Relaxed structures from a DFT study of Al on Ga's site near the interface of amorphous Al2O3 on amorphous InGaZnO4

They can include metastable forms and reference structures, such as a clean host or a free molecule. Learned potentials proposed many of the starting structures, and made any amorphous part.

A periodic cell (Al53Ga19In20O158Zn20, charge +1, net moment 1 μB), relaxed in r2SCAN:
270
Lattice="11 0 0 0 11 0 0 0 25.6374" pbc="T T T"
O 7.568 9.485 0.232
Ga 8.299 3.76 0.32
O 0.279 9.924 0.252
In 2.573 3.952 0.507
Zn 6.944 0.259 0.68
Zn 3.547 0.547 0.687
O 5.702 7.193 0.67
Ga 5.692 5.305 1.079
O 8.967 5.336 1.105
In 3.575 7.515 1.089
O 1.39 7.726 1.15
In 9.409 9.093 1.053
O 5.85 3.236 1.177
In 10.949 6.147 1.174
O 3.839 5.388 1.334
O 9.089 2.669 1.612
O 3.341 9.831 1.621
O 3.096 2.205 1.664
Zn 10.994 2.904 1.65
O 0.419 0.98 1.752
Zn 1.463 9.647 1.851
O 0.935 4.485 2.197
O 5.835 0.297 2.366
O 9.652 7.554 2.544
O 8.799 10.612 2.459
Ga 5.793 2.131 2.576
O 6.393 5.56 2.87
Zn 8.451 5.824 2.961
Ga 10.372 0.309 3.087
O 4.285 7.706 3.101
Ga 2.849 2.028 3.459
Zn 8.861 2.89 3.509
O 0.408 9.741 3.516
In 4.262 9.888 3.514
O 1.049 6.718 3.748
O 7.157 2.12 3.833
O 4.601 2.698 3.908
Zn 4.984 4.706 3.973
Ga 1.337 4.876 3.996
Ga 10.737 7.995 3.982
In 7.369 10.926 4.108
O 2.922 0.383 4.233
O 9.382 4.559 4.26
Zn 2.87 7.127 4.287
In 6.031 7.328 4.279
O 1.632 3.015 4.369
O 10.109 1.475 4.488
O 6.021 9.393 4.474
O 3.212 5.196 4.601
O 7.933 6.893 4.978
Zn 1.593 10.193 5.069
O 2.953 8.84 5.151
O 8.758 10.053 5.445
Ga 5.766 2.447 5.488
O 6.191 4.264 5.54
Zn 0.167 2.937 5.676
O 10.654 8.141 5.79
O 6.621 0.909 5.942
O 0.872 4.908 5.949
In 8.308 4.998 5.96
O 5.072 6.835 6.126
In 9.765 0.532 6.45
In 2.827 4.087 6.43
O 4.202 2.388 6.615
In 8.651 8.232 6.552
Zn 0.288 6.547 6.747
O 0.798 10.743 6.76
In 3.885 8.295 6.944
Zn 2.813 0.938 7.072
O 9.79 2.611 7.053
O 1.565 2.517 7.187
Zn 5.71 5.397 7.332
O 4.172 10.4 7.313
O 9.396 6.323 7.381
O 1.735 7.692 7.627
In 6.384 10.828 7.657
O 7.482 4.421 7.798
O 7.059 8.823 7.778
Ga 0.793 9.297 7.933
O 8.479 0.405 8.135
O 4.054 4.55 8.111
In 8.136 2.549 8.504
O 6.127 1.868 8.646
Ga 4.463 2.695 8.557
In 0.277 3.026 8.782
O 10.146 9.049 8.769
Zn 8.574 5.562 9.031
O 3.374 1.162 9.118
O 4.222 8.31 9.052
O 6.014 6.123 9.234
Ga 3.9 10.204 9.223
O 1.977 9.768 9.352
Zn 2.224 7.605 9.578
In 6.357 8.159 9.633
O 10.978 1.169 9.68
O 9.482 3.83 9.655
O 5.727 10.377 9.813
O 1.719 3.854 10.027
In 9.425 10.869 9.967
Zn 1.704 0.533 10.109
Ga 4.651 5.277 10.14
O 8.354 7.106 10.303
O 4.598 3.406 10.373
O 0.496 6.876 10.405
Ga 10.038 7.941 10.362
Zn 6.165 1.254 10.539
O 8.117 1.459 10.565
O 3.19 6.375 10.697
Ga 2.974 2.991 11.186
O 9.943 9.459 11.456
In 1.226 5.261 11.566
O 2.3 1.378 11.717
In 9.194 2.826 11.656
O 3.436 9.357 11.747
Zn 7.383 6.127 11.84
O 5.398 5.865 11.896
Ga 4.262 7.47 11.863
O 5.932 8.464 11.924
O 5.261 1.205 12.207
O 0.034 3.37 12.326
Zn 5.074 10.311 12.288
O 8.188 4.492 12.361
O 2.829 4.198 12.557
O 10.209 0.778 12.757
Ga 0.921 1.526 12.891
Al 10.632 9.944 13.093
O 0.639 8.364 13.345
Ga 2.404 9.075 13.264
Zn 4.382 4.891 13.388
O 7.988 7.31 13.375
O 0.423 5.588 13.494
O 3.398 7.369 13.457
Ga 5.964 2.005 13.663
O 7.836 2.136 13.702
Ga 6.546 8.382 13.788
O 1.305 10.701 13.756
O 5.915 3.816 13.945
Al 7.766 4.041 14.012
Al 0.058 3.977 14.124
O 6.22 10.152 14.062
O 0.958 2.463 14.4
Al 0.596 6.992 14.478
O 9.533 9.945 14.482
In 9.285 1.067 14.844
O 9.407 3.775 14.844
O 7.45 5.608 14.98
O 3.074 9.268 15.045
O 5.329 1.451 15.35
O 4.119 5.673 15.315
Al 3.627 7.502 15.305
O 5.675 7.601 15.275
O 10.193 7.207 15.505
O 1.944 6.743 15.559
Al 1.847 10.434 15.559
Al 6.156 10.911 15.666
O 3.062 3.39 15.835
Al 5.804 5.711 15.842
Al 9.812 8.938 15.888
O 0.65 4.275 16.008
Al 2.436 5.053 16.038
Al 8.65 6.485 16.011
Al 1.413 2.511 16.112
O 7.802 0.284 16.222
O 2.213 0.956 16.271
O 8.187 8.244 16.305
O 0.416 9.649 16.343
Al 4.591 2.75 16.404
O 10.508 1.869 16.492
Al 9.786 3.562 16.677
O 5.752 4.098 16.744
O 5.508 9.737 16.797
Al 6.531 8.231 16.943
O 8.056 2.786 17.237
O 8.9 5.136 17.154
O 3.884 7.658 17.259
O 6.645 6.396 17.36
Al 7.272 4.305 17.629
O 2.701 10.147 17.711
Al 7.879 1.129 17.786
O 2.474 5.228 17.811
Al 4.159 9.293 17.848
O 4.281 1.91 17.909
O 1.53 2.581 18.038
Al 2.613 1.014 18.136
Al 0.944 9.578 18.072
Al 2.706 6.87 18.349
O 10.307 3.519 18.49
O 1.347 7.936 18.539
O 6.463 0.52 18.645
Al 10.867 1.787 18.648
O 10.195 9.101 18.632
Al 1.152 4.306 18.657
O 6.76 8.502 18.712
O 0.856 0.215 18.819
O 9.303 0.815 18.77
O 0.11 5.742 18.917
Al 9.452 5.042 19.243
Al 7.2 6.783 19.15
O 7.468 4.731 19.331
O 8.935 6.822 19.33
Al 10.685 7.444 19.294
Al 5.096 1.503 19.471
O 4.544 9.326 19.629
Al 9.464 10.308 19.686
Al 6.369 9.962 19.801
O 3.321 0.88 19.883
O 3.449 6.73 19.945
O 1.891 4.236 20.343
O 5.939 6.381 20.338
O 0.446 1.93 20.44
O 5.976 2.796 20.451
O 7.973 10.186 20.53
Al 0.966 0.208 20.722
Al 4.836 7.757 20.749
Al 6.142 4.618 20.795
O 5.547 0.344 20.88
O 2.05 9.758 20.853
O 9.766 4.699 20.963
O 0.097 7.476 21.023
Al 3.745 10.465 20.953
Al 2.946 5.474 21.073
O 10.429 10.403 21.11
Al 1.302 2.998 21.486
O 6.196 8.766 21.461
O 4.378 4.578 21.645
Al 6.587 1.651 21.825
Al 0.053 5.783 21.834
Al 1.652 8.179 21.787
O 3.607 8.244 22.012
O 1.824 6.283 22.167
Al 7.579 9.612 22.153
O 8.254 2.341 22.262
O 7.18 4.86 22.304
Al 8.858 4.191 22.406
O 1.001 0.491 22.538
O 2.699 2.461 22.504
O 0.453 3.985 22.647
O 3.86 10.928 22.768
Al 4.142 3.377 22.929
Al 10.605 10.258 22.889
O 6.969 0.1 23.014
O 9.055 9.084 23.006
O 5.607 2.402 23.134
O 9.782 5.94 23.108
Al 2.471 0.862 23.316
O 0.765 8.873 23.288
O 5.02 6.44 23.614
Al 4.139 7.911 23.642
Al 6.576 5.765 23.715
Al 9.276 7.468 23.775
Al 5.338 10.829 23.756
Al 8.705 1.73 23.882
O 10.001 0.542 24.203
O 9.316 3.544 24.212
O 7.576 7.17 24.202
Al 0.103 3.947 24.34
O 5.355 9.123 24.259
O 4.059 3.483 24.697
O 2.827 8.055 24.78
O 2.149 0.543 24.977
Al 5.714 2.65 25.027
Al 1.044 8.405 25.025
O 6.697 4.613 25.101
O 5.195 0.816 25.243
O 7.502 1.958 25.19
O 0.997 5.162 25.227
O 10.268 7.671 25.24
Al 6.554 8.226 25.211
O 0.593 2.591 25.358
Al 0.445 0.757 25.516

A periodic cell (Al53Ga19In20O158Zn20, charge +2), relaxed in r2SCAN:
270
Lattice="11 0 0 0 11 0 0 0 25.6374" pbc="T T T"
O 7.571 9.477 0.237
Ga 8.291 3.751 0.292
O 0.279 9.916 0.254
In 2.577 3.95 0.507
Zn 6.928 0.242 0.686
Zn 3.541 0.541 0.687
O 5.706 7.181 0.674
Ga 5.691 5.293 1.088
O 8.972 5.319 1.101
In 3.576 7.511 1.091
O 1.392 7.72 1.149
In 9.411 9.089 1.061
O 5.849 3.231 1.179
In 10.958 6.142 1.172
O 3.839 5.384 1.339
O 9.098 2.711 1.622
Zn 0.013 2.893 1.649
O 3.347 9.817 1.615
O 0.406 0.971 1.748
O 3.088 2.201 1.662
Zn 1.469 9.639 1.854
O 0.935 4.482 2.197
O 5.838 0.296 2.375
O 9.652 7.54 2.546
O 8.802 10.613 2.464
Ga 5.802 2.129 2.583
O 6.398 5.548 2.882
Zn 8.452 5.819 2.961
Ga 10.38 0.295 3.1
O 4.299 7.696 3.104
Ga 2.853 2.025 3.459
Zn 8.871 2.874 3.527
O 0.412 9.727 3.52
In 4.274 9.882 3.508
O 1.057 6.716 3.745
O 7.162 2.12 3.843
O 4.606 2.699 3.909
Zn 4.986 4.703 3.985
Ga 1.339 4.874 3.996
Ga 10.736 7.982 3.988
In 7.377 10.918 4.119
O 2.922 0.37 4.208
O 9.384 4.558 4.247
Zn 2.878 7.122 4.287
In 6.044 7.324 4.293
O 1.637 3.013 4.37
O 10.116 1.473 4.491
O 6.03 9.384 4.474
O 3.214 5.194 4.6
O 7.942 6.889 5
O 2.967 8.831 5.149
Zn 1.608 10.185 5.067
Ga 5.748 2.426 5.499
O 8.774 10.052 5.456
O 6.192 4.251 5.568
Zn 0.171 2.932 5.681
O 10.655 8.126 5.797
O 6.604 0.887 5.938
O 0.869 4.908 5.945
In 8.343 4.997 5.964
O 5.074 6.822 6.135
In 2.821 4.079 6.428
In 9.775 0.535 6.463
O 4.182 2.366 6.608
In 8.662 8.237 6.582
Zn 0.306 6.546 6.762
O 0.814 10.741 6.756
O 9.767 2.63 7.041
In 3.892 8.291 6.952
Zn 2.788 0.928 7.096
O 1.548 2.52 7.192
Zn 5.716 5.386 7.332
O 4.16 10.391 7.326
O 9.414 6.307 7.394
O 1.747 7.692 7.629
In 6.377 10.815 7.661
O 7.486 4.441 7.798
O 7.055 8.807 7.792
Ga 0.801 9.296 7.937
O 8.473 0.406 8.131
O 4.061 4.537 8.09
In 8.13 2.547 8.511
O 6.125 1.877 8.634
Ga 4.457 2.694 8.551
O 10.14 9.044 8.742
In 0.264 3.039 8.787
Zn 8.562 5.569 9.05
O 3.367 1.167 9.122
O 4.22 8.302 9.066
O 6.008 6.117 9.213
Ga 3.896 10.202 9.242
O 1.976 9.767 9.359
O 10.977 1.162 9.635
Zn 2.255 7.603 9.584
O 9.465 3.836 9.657
In 6.372 8.159 9.667
O 5.729 10.384 9.789
O 1.716 3.869 10.019
In 9.418 10.88 9.964
Zn 1.693 0.532 10.111
Ga 4.691 5.269 10.184
O 8.374 7.1 10.298
O 4.599 3.402 10.37
O 0.518 6.892 10.387
Ga 10.049 7.951 10.354
Zn 6.155 1.249 10.531
O 8.108 1.47 10.561
O 3.216 6.37 10.709
Ga 2.967 2.993 11.167
O 9.97 9.479 11.429
In 1.22 5.272 11.554
O 2.281 1.393 11.709
In 9.168 2.833 11.679
O 3.444 9.366 11.737
O 5.439 5.863 11.911
Ga 4.289 7.478 11.876
O 5.944 8.459 11.891
Zn 7.5 6.234 11.995
O 5.253 1.176 12.194
O 0.023 3.385 12.312
Zn 5.094 10.282 12.321
O 8.151 4.488 12.385
O 2.848 4.218 12.535
O 10.19 0.793 12.751
Ga 0.905 1.528 12.888
Al 10.617 9.944 13.085
Ga 2.404 9.086 13.245
O 0.643 8.376 13.324
Zn 4.398 4.901 13.383
O 3.393 7.373 13.448
O 8.099 7.4 13.413
O 0.445 5.594 13.483
Ga 5.941 1.97 13.656
O 7.815 2.128 13.719
O 1.29 10.714 13.742
Ga 6.671 8.386 13.803
O 5.871 3.776 13.927
Al 7.726 4.016 14.035
Al 0.051 3.991 14.112
O 6.22 10.14 14.069
O 0.971 2.488 14.384
Al 0.613 7.007 14.458
O 9.534 9.96 14.487
O 9.406 3.791 14.831
In 9.274 1.069 14.852
O 3.068 9.282 15.03
O 7.39 5.484 15.079
O 4.105 5.672 15.302
Al 3.638 7.516 15.291
O 5.683 7.595 15.28
O 5.311 1.438 15.351
O 10.216 7.208 15.486
Al 1.829 10.44 15.534
O 1.948 6.758 15.555
Al 6.151 10.905 15.669
O 3.048 3.393 15.838
Al 5.77 5.713 15.88
Al 8.659 6.466 15.89
Al 9.806 8.925 15.874
O 0.641 4.287 16.003
Al 2.426 5.062 16.028
Al 1.404 2.518 16.106
O 7.793 0.299 16.229
O 2.189 0.953 16.268
O 8.187 8.21 16.293
O 0.411 9.646 16.333
Al 4.578 2.747 16.402
O 10.504 1.889 16.484
Al 9.784 3.596 16.664
O 5.707 4.094 16.781
O 5.514 9.734 16.808
Al 6.532 8.215 16.938
O 8.057 2.829 17.22
O 8.924 5.19 17.155
O 3.874 7.668 17.251
O 6.592 6.386 17.409
Al 7.267 4.363 17.593
O 2.698 10.151 17.725
Al 7.871 1.169 17.777
O 2.449 5.239 17.805
Al 4.158 9.3 17.843
O 4.263 1.895 17.902
O 1.524 2.581 18.037
Al 2.604 1.013 18.129
Al 0.938 9.585 18.057
Al 2.697 6.882 18.333
O 10.313 3.541 18.482
O 1.329 7.94 18.537
O 6.464 0.546 18.647
Al 10.861 1.798 18.637
O 10.182 9.112 18.625
Al 1.153 4.299 18.656
O 6.775 8.514 18.712
O 0.843 0.217 18.816
O 9.294 0.841 18.766
O 0.116 5.745 18.984
Al 9.43 5.042 19.241
Al 7.195 6.793 19.153
O 7.474 4.739 19.322
Al 10.669 7.463 19.279
O 8.937 6.831 19.369
Al 5.087 1.519 19.462
O 4.549 9.335 19.628
Al 9.459 10.33 19.674
Al 6.374 9.979 19.786
O 3.303 0.898 19.89
O 3.451 6.736 19.928
O 1.9 4.227 20.337
O 0.438 1.933 20.438
O 5.942 6.39 20.353
O 5.962 2.808 20.452
O 7.972 10.205 20.53
Al 0.972 0.209 20.71
Al 4.838 7.768 20.742
Al 6.147 4.624 20.785
O 5.54 0.355 20.876
O 2.065 9.76 20.857
Al 3.754 10.49 20.942
O 9.748 4.687 20.967
Al 2.955 5.473 21.045
O 0.104 7.476 21.019
O 10.438 10.386 21.097
Al 1.311 2.988 21.483
O 6.191 8.778 21.466
O 4.374 4.589 21.652
Al 6.575 1.654 21.817
Al 0.036 5.751 21.835
Al 1.675 8.2 21.794
O 3.605 8.213 22.02
O 1.803 6.29 22.119
Al 7.58 9.617 22.148
O 8.244 2.331 22.253
O 7.172 4.853 22.305
Al 8.835 4.161 22.402
O 1 0.49 22.53
O 2.702 2.455 22.507
O 0.465 3.992 22.64
O 3.862 10.919 22.767
Al 4.143 3.378 22.93
Al 10.604 10.257 22.88
O 6.975 0.105 23.02
O 9.056 9.079 22.996
O 5.605 2.399 23.137
O 9.781 5.945 23.104
Al 2.471 0.854 23.314
O 0.766 8.869 23.284
O 5.018 6.431 23.641
Al 6.579 5.759 23.718
Al 4.146 7.908 23.651
Al 9.274 7.469 23.776
Al 5.34 10.825 23.756
Al 8.686 1.699 23.871
O 9.995 0.528 24.195
O 9.313 3.534 24.196
O 7.577 7.164 24.206
Al 0.102 3.934 24.333
O 5.358 9.119 24.266
O 4.06 3.481 24.699
O 2.824 8.044 24.777
O 2.146 0.533 24.974
Al 5.708 2.642 25.029
Al 1.044 8.401 25.026
O 6.7 4.607 25.102
O 5.195 0.809 25.246
O 7.506 1.954 25.198
O 0.996 5.15 25.221
O 10.267 7.665 25.241
Al 6.558 8.219 25.216
O 0.582 2.578 25.352
Al 0.441 0.746 25.511

A periodic cell (Al53Ga19In20O158Zn20, charge +2), relaxed in r2SCAN:
270
Lattice="11 0 0 0 11 0 0 0 25.6374" pbc="T T T"
O 7.572 9.477 0.237
Ga 8.289 3.752 0.292
O 0.278 9.918 0.254
In 2.576 3.95 0.507
Zn 6.92 0.24 0.675
Zn 3.537 0.54 0.681
O 5.705 7.183 0.671
Ga 5.691 5.295 1.088
O 8.972 5.318 1.105
In 3.573 7.51 1.087
O 1.39 7.72 1.143
In 9.412 9.086 1.064
O 5.853 3.23 1.18
In 10.958 6.141 1.169
O 3.839 5.386 1.336
O 9.096 2.713 1.624
Zn 0.012 2.893 1.649
O 3.351 9.813 1.608
O 0.406 0.971 1.748
O 3.089 2.198 1.658
Zn 1.472 9.637 1.853
O 0.937 4.479 2.198
O 5.843 0.291 2.37
O 9.663 7.534 2.546
O 8.815 10.603 2.474
Ga 5.814 2.124 2.582
O 6.401 5.545 2.882
Zn 8.459 5.812 2.97
Ga 10.393 0.287 3.107
O 4.305 7.693 3.102
Ga 2.862 2.017 3.457
Zn 8.879 2.865 3.533
O 0.426 9.722 3.525
In 4.287 9.877 3.499
O 1.074 6.712 3.745
O 7.171 2.106 3.845
O 4.615 2.689 3.909
Zn 4.998 4.692 3.993
Ga 1.351 4.869 3.998
Ga 10.75 7.974 3.988
In 7.391 10.909 4.125
O 2.931 0.359 4.199
O 9.39 4.548 4.255
Zn 2.892 7.117 4.292
In 6.051 7.315 4.294
O 1.648 3.007 4.37
O 10.127 1.464 4.5
O 6.042 9.376 4.469
O 3.225 5.188 4.605
O 7.951 6.876 4.999
Zn 1.626 10.176 5.073
O 2.988 8.825 5.156
Ga 5.757 2.41 5.502
O 8.787 10.044 5.466
O 6.203 4.234 5.569
Zn 0.181 2.922 5.682
O 10.666 8.107 5.797
O 6.611 0.871 5.943
O 0.878 4.899 5.947
In 8.351 4.987 5.974
O 5.093 6.813 6.144
In 2.831 4.063 6.431
In 9.794 0.523 6.476
O 4.19 2.346 6.61
In 8.676 8.223 6.58
Zn 0.312 6.534 6.774
O 0.835 10.724 6.767
O 9.775 2.621 7.046
In 3.908 8.28 6.96
Zn 2.801 0.911 7.116
O 1.556 2.506 7.195
Zn 5.725 5.373 7.342
O 9.415 6.298 7.412
O 4.18 10.373 7.355
O 1.764 7.681 7.637
In 6.391 10.795 7.668
O 7.489 4.426 7.804
O 7.076 8.788 7.801
Ga 0.821 9.284 7.955
O 8.482 0.395 8.138
O 4.076 4.52 8.088
In 8.135 2.535 8.516
O 6.132 1.851 8.642
Ga 4.471 2.682 8.552
In 0.264 3.034 8.786
O 10.156 9.037 8.752
O 3.388 1.152 9.134
Zn 8.552 5.56 9.072
O 4.246 8.275 9.074
O 6.038 6.094 9.24
Ga 3.92 10.174 9.278
O 1.996 9.75 9.38
O 10.988 1.145 9.613
Zn 2.288 7.58 9.588
O 9.464 3.828 9.665
In 6.401 8.135 9.678
O 5.761 10.342 9.818
O 1.724 3.87 10.003
In 9.425 10.877 9.977
Zn 1.704 0.528 10.099
Ga 4.725 5.253 10.22
O 4.612 3.387 10.377
O 0.537 6.89 10.378
O 8.389 7.087 10.355
Ga 10.066 7.947 10.359
Zn 6.162 1.232 10.538
O 8.113 1.466 10.566
O 3.248 6.358 10.723
Ga 2.967 2.991 11.153
O 9.953 9.47 11.439
In 1.226 5.271 11.544
O 2.28 1.395 11.699
In 9.159 2.836 11.689
O 3.519 9.344 11.729
Ga 4.328 7.452 11.912
O 5.45 5.835 11.954
O 6.037 8.389 11.968
Zn 7.525 6.24 12.068
O 5.258 1.111 12.192
O 0.022 3.4 12.292
Zn 5.187 10.218 12.335
O 8.097 4.456 12.402
O 2.835 4.207 12.528
O 10.191 0.801 12.731
Ga 0.903 1.539 12.874
Al 10.627 9.957 13.081
Ga 2.431 9.105 13.222
O 0.668 8.396 13.284
Zn 4.382 4.864 13.403
O 0.438 5.615 13.463
O 3.382 7.381 13.452
Ga 5.915 1.9 13.665
O 7.792 2.091 13.744
O 8.114 7.227 13.689
O 1.3 10.729 13.725
O 5.813 3.696 13.907
Ga 6.722 8.349 13.889
Al 0.04 4.008 14.09
Al 7.662 3.956 14.05
O 6.276 10.113 14.103
O 0.945 2.494 14.373
Al 0.621 7.037 14.431
O 9.543 9.972 14.483
O 9.39 3.82 14.784
In 9.279 1.072 14.864
O 3.068 9.3 15.02
O 7.269 5.345 15.158
O 4.06 5.666 15.292
Al 3.619 7.527 15.291
O 5.65 7.579 15.305
O 5.296 1.408 15.375
O 10.225 7.253 15.443
Al 1.823 10.452 15.519
Al 8.601 6.516 15.565
O 1.931 6.779 15.552
Al 6.171 10.895 15.7
O 3.025 3.396 15.838
Al 5.688 5.713 15.94
Al 9.794 8.936 15.887
O 0.625 4.307 15.971
Al 2.394 5.072 16.018
Al 1.38 2.531 16.097
O 8.149 8.223 16.236
O 7.807 0.312 16.252
O 2.16 0.964 16.266
O 0.405 9.667 16.324
Al 4.556 2.745 16.407
O 10.489 1.934 16.478
Al 9.769 3.673 16.626
O 5.645 4.097 16.836
O 5.514 9.726 16.823
O 8.919 5.277 17.049
Al 6.532 8.204 16.954
O 8.048 2.882 17.178
O 3.84 7.679 17.246
O 6.521 6.396 17.444
Al 7.278 4.449 17.509
O 2.688 10.166 17.729
Al 7.861 1.232 17.772
O 2.416 5.256 17.796
Al 4.143 9.307 17.838
O 4.232 1.888 17.904
O 1.504 2.602 18.032
Al 0.925 9.607 18.045
Al 2.581 1.024 18.127
Al 2.668 6.897 18.329
O 10.297 3.588 18.455
O 1.304 7.961 18.534
O 6.457 0.581 18.637
Al 10.843 1.833 18.618
O 10.158 9.14 18.604
Al 1.14 4.314 18.662
O 6.79 8.527 18.72
O 0.824 0.239 18.803
O 9.279 0.889 18.766
O 0.114 5.765 19.018
Al 7.19 6.796 19.15
Al 9.412 5.066 19.233
O 7.484 4.765 19.279
Al 10.647 7.491 19.269
O 8.932 6.852 19.384
Al 5.074 1.539 19.456
O 4.545 9.348 19.621
Al 9.448 10.367 19.659
Al 6.371 9.999 19.771
O 3.272 0.916 19.901
O 3.443 6.748 19.916
O 1.899 4.234 20.334
O 0.424 1.955 20.426
O 5.96 2.822 20.447
O 5.94 6.4 20.359
O 7.965 10.239 20.525
Al 0.973 0.229 20.693
Al 4.836 7.781 20.733
Al 6.15 4.634 20.767
O 2.059 9.77 20.85
O 5.526 0.372 20.863
Al 3.747 10.504 20.934
O 9.734 4.694 20.959
Al 2.953 5.484 21.037
O 0.094 7.497 21.013
O 10.436 10.401 21.081
Al 1.307 2.995 21.48
O 6.186 8.795 21.46
O 4.369 4.601 21.65
Al 6.569 1.664 21.81
Al 0.024 5.759 21.821
Al 1.672 8.214 21.787
O 3.601 8.213 22.015
O 1.789 6.303 22.101
Al 7.577 9.631 22.136
O 8.241 2.336 22.25
O 7.169 4.857 22.296
Al 8.831 4.164 22.398
O 0.996 0.508 22.515
O 2.698 2.469 22.509
O 0.454 4 22.632
O 3.857 10.924 22.761
Al 4.141 3.39 22.928
Al 10.602 10.27 22.865
O 6.967 0.113 23.012
O 9.053 9.089 22.982
O 5.602 2.408 23.133
O 9.775 5.957 23.092
Al 2.467 0.862 23.306
O 0.763 8.884 23.277
O 5.016 6.434 23.645
Al 4.142 7.912 23.647
Al 6.578 5.762 23.712
Al 5.335 10.828 23.749
Al 9.269 7.479 23.767
Al 8.683 1.704 23.867
O 9.995 0.532 24.187
O 9.31 3.539 24.193
O 7.574 7.169 24.2
Al 0.1 3.934 24.329
O 5.354 9.123 24.264
O 4.059 3.487 24.699
O 2.818 8.046 24.771
O 2.141 0.534 24.966
Al 5.706 2.646 25.026
Al 1.04 8.407 25.02
O 6.698 4.61 25.099
O 5.191 0.812 25.239
O 7.505 1.956 25.194
O 0.995 5.149 25.218
O 10.265 7.669 25.233
Al 6.556 8.222 25.212
O 0.577 2.578 25.35
Al 0.438 0.747 25.509
